[rev-vdW-DF2] GST124 [R3m], freestanding sheet, 1L (remark: doubtful): ionisation energy = 4.76 eV
[LDA] SnSiO4 (110) [I41/amd], 9.3 Å thick film: ionisation energy = 8.27 eV